Ti3Si2 [P4/mbm] by DFT (r2SCAN) => cell parameter a 6.673 Å, unit-cell edge length c 3.397 Å